Simulation summary

Ca3SiO (Pnma, orthorhombic) by DFT-r2SCAN -> net magnetic moment μ 0.0 μB per atom